compound & system & functional & total silver spin population [electrons] & total carbon spin population [electrons] & total silicon spin population [electrons] \\
\hline
4H-carborundum & Ag$_{\mathrm{Si}}$ center, 4H polytype, Si(h) site, q = 0, S = 3/2, ~C_3v & r²SCAN on HSE06 geometries & 0.46 & 2.35 & 0.18 \\